DFT results

HSE06 with spin-orbit coupling where it matters, averaged at 300 K, over all directions run on Sr2CaCd2Sb2F4 (I4/mmm) finished: mean hole mass in HSE06 = 0.35 mₑ
HSE06 with spin-orbit coupling where it matters, averaged at 300 K, over all directions run on Sr2Cd2SbAsF2 (P4mm) finished: mean hole mass in HSE06 = 0.45 mₑ